DFT results

SiMe3(NEt2) adsorbed on amorphous SiO2 with 2.1 OSiMe3 and 2.1 OH per nm², molecular adsorption, coverage 0.69 nm⁻² by r²SCAN+rVV10 (remark: one small patch, and a learned potential made the glass; the surface is metastable, as it has a lower form) => deformation energy of the surface 0.03 eV, adsorbate deformation energy 0.02 eV, interaction energy between the distorted adsorbate and distorted surface -0.71 eV, Ec^nl contribution to E_ads -0.54 eV